DFT-HSE06 run on 3C-SiC in F-43m, In on C's site (remark: not checked against measurements) finished: zero phonon line (hole capture at charge -1) = 2.02 eV, relaxation energy (hole capture at charge -1) = 0.32 eV, mean phonon energy (hole capture at charge -1) = 75 meV, lower bound on the Huang Rhys factor (hole capture at charge -1) = 4.2, classical barrier to nonradiative capture (hole capture at charge -1) = 2.26 eV, emission peak if radiative (hole capture at charge -1) = 1.70 eV